Computed values

With r²SCAN+U, we obtain for FeZrNbO6 (space group P42nm) a volume of 11.7 Å3/atom.